First-principles data

orthorhombic AlNiCoZrY in Pmm2, superlattice, 1/1 stacking
functional: GGA-PBEsol
formation energy: -0.44 eV atom⁻¹

Co2Pt in Pnma
functional: r²SCAN
remark: doubtful: it includes the strain energy of another functional's geometry
formation energy: -0.10 eV atom⁻¹